First-principles data

formula & space group & functional & calculated lowest direct bandgap [eV] \\
\hline
NaNbO$_{2}$ & #194 & HSE06 & 2.41 \\
SnICl & P63mc & HSE06 & 2.82 \\